Computed values

compound  case  functional  remark  binding energy (positive if bound) relative to interstitial F 7.1 Å into the 4H-SiC (Fermi level at the CBM of 4H-SiC) [eV]
near-interface C dangling bond (three C–Si back bonds) in model 3 of polar-face 4H-SiC/SiO2 after F addition  0.9 Å deep in 4H-SiC, interface 2, C-face (000-1) 4H-SiC/SiO2  hybrid DFT (HSE06)  one site in one model; the site was built around H, so may be tight; a lower structure may be missing; a nearby site is lower; a lower state of another sort isn't counted; includes a wider rearrangement of the stack; not checked against measurements  1.60